DFT results

At the vdW-DF2 level, ethyl thiol on an unpassivated palladium (111) surface (0.95 intact molecules per nm²) shows a shortest adsorbate–surface S–Pd distance of 2.42 angstrom.